{"compound": "alpha-quartz germanium(IV) oxide", "system": "V_O-P_Ge pair, charge -1, C1 symmetry, local vibrational mode: the 7th highest of 7, in a phonon gap", "method": "r²SCAN", "squared amplitude of the normalized mass-weighted eigenvector on a nearby Ge atom (smaller value of 2 such atoms)": 0.04}
{"compound": "TiSi2", "space_group": "Cmcm", "system": "P migration by the interstitial mechanism, at rest P takes a site of Si and pushes that atom out, in the fastest direction, along [001], under 1 bar each of PH3 and H2, as if the solution stayed dilute and no compound formed", "method": "RPBE + harmonic transition-state theory on rescaled r²SCAN geometries and vibrations", "remark": "not checked against measurements; the lowest interstitial has a host atom off its site, which may take a high barrier to reach; in the undisturbed crystal it would dissolve less, bind to vacancies more strongly and perhaps move faster; one saddle of the network is mostly a move of host atoms, with an assumed prefactor; a lower path may have been missed; reaching this path from the most stable site may cost more", "base-10 logarithm of the permeability in atoms per meter per second at 100 °C": -45.6, "base-10 logarithm of the permeability in atoms per meter per second at 400 °C": -15.3, "base-10 logarithm of the permeability in atoms per meter per second at 800 °C": -1.0}
{"compound": "m-HfO2(001)/a-SiO2 heterostructure", "system": "Si atom (bonded to 4 O at 1.62 to 1.67 Å; 5.1 Å from the defect's centre; 0.6 Å into the amorphous SiO2 from the interface) at interstitial H (charge +1; 0.6 Å into the amorphous SiO2 from the interface) in a stack", "method": "r²SCAN ΔSCF on HSE06 geometries", "remark": "atoms' shifts narrowly missed their lab check; one small model of the interface; the frozen core made Si's shifts 12% too large in test molecules", "Si 2p BE shift (reference: mean peak position inside the amorphous SiO2, defect absent) [eV]": 0.13}
{"compound": "Al4Sb3As", "space_group": "P-43m", "system": "C_Al defect, alloy with ordered site occupancies", "method": "HSE06", "remark": "this method missed its lab check", "highest stable charge state [e]": 1, "lowest value of q among the stable charge states [e]": -1}
{"compound": "Cl/Ge(001)-(2×1)", "system": "reaction P(SiH3)3(g) + Cl* → P(SiH3)2* + SiH3Cl(g) (exchange with a surface group; the two bonds swap partners) at a surface Sn atom next to Ge, surface supercell of 2.56 nm²", "method": "ωB97M-V//r²SCAN+rVV10", "remark": "not checked against measurements", "precursor-state adsorption energy before reaction (negative = bound) [eV]": -0.66, "E(separated products) − E(separated reactants) [eV]": -0.65, "reaction energy from separated reactants to adsorbed products, before desorption [eV]": -0.91, "energy cost of desorbing the gaseous product from the surface [eV]": 0.26}
{"compound": "Al(C2H5)2(dmap) adsorbed on Al/Cu-terminated θ-CuAl2(101)", "system": "dmap: 1-dimethylamino-2-propoxide", "method": "optB88-vdW//rev-vdW-DF2", "remark": "the same calculation in rev-vdW-DF2 missed its lab check", "energy of adsorption (negative = exothermic) [eV]": -1.73, "ΔEf (vs. Al(s), CH4(g), H2O(g), NH3(g), H2(g)) [eV]": 3.73}
{"compound": "indium gallium zinc oxide", "space_group": "P2/m", "system": "F_i-W_In pair, Ga and Zn ordered in rows, charge +1, spin 1/2, on the In site with 6 O at a mean 2.19 Å, about Cs symmetry, nucleus: O with 1 Zn at 2.05 Å, 1 W at 2.08 Å and 2 In at 2.13 to 2.19 Å, 2.08 Å from the atom with the most spin, mean of 2 alike", "method": "HSE06", "remark": "sensitive to the k-mesh", "¹⁷O A-tensor eigenvalue of smallest magnitude [MHz]": 1.58, "principal component of A(¹⁷O) with the second-largest magnitude [MHz]": 3.74, "¹⁷O A-tensor eigenvalue of largest magnitude [MHz]": -9.33, "core correction A1c to the ¹⁷O Fermi-contact hyperfine coupling [MHz]": 1.29}
{"compound": "bare Ru(0001)", "system": "intact adsorbed BMe3, coverage 0.99 per nm²", "method": "r²SCAN on r²SCAN+rVV10 geometries", "Φ_(surface+adsorbate) [eV]": 4.24}
{"compound": "gaseous S(NMe2)2", "system": "name: bis(dimethylamido)sulfur", "method": "r²SCAN-D4//ωB97X-D3(BJ)", "remark": "not checked against measurements", "vertical ionization potential [eV]": 7.74, "IP_ad [eV]": 6.99}
{"compound": "amorphous indium gallium zinc oxide with an atomic ratio of In:Ga:Zn = 1:3:2", "system": "In atom (bonded to 6 O at 2.13 to 2.25 Å), quenched sample no. 6, free of defects", "method": "HSE06 on r²SCAN geometries", "remark": "such values missed their lab check, which had only other elements; a learned potential made the glass", "quadrupole coupling constant C_Q of ¹¹⁵In [MHz]": 158}
{"compound": "bare molybdenum (110) substrate", "system": "band of the S-C stretch of CH2 bonded to C and S (one mode per cell) at the reacting site after the step EtSH → SEt* + H* (EtSH dissociates at a bond to H), simulation cell of 1.1 nm²", "method": "rev-vdW-DF2", "remark": "not checked against measurements; the product may have lower forms", "out-of-plane IR intensity per cell [km/mol]": 0.5}
{"compound": "bare W(110)", "system": "surface W atom (bonded to 10 W, and to O of the adsorbate; level with the adsorbate-free surface's top heavy atom; one of 3 alike) beside intact adsorbed OH, coverage 0.88 per nm²", "method": "RPBE ΔSCF on r²SCAN+rVV10 geometries", "remark": "its lab check passed, but had no case like this", "W 4f7/2 binding energy (referenced to the Fermi level, calibrated to one measured line) [eV]": 31.36, "W 4f7/2 relative binding energy (substrate line set to zero) [eV]": -0.03}